Calculated properties

According to r2SCAN, intermetallic Zr2Ni3CuIn2 in P3m1 has a C11 of 232 GPa, a C12 of 113 GPa, a C13 of 93.7 GPa, a C33 of 223 GPa, a C44 of 50.6 GPa and a C14 of 3.3 GPa.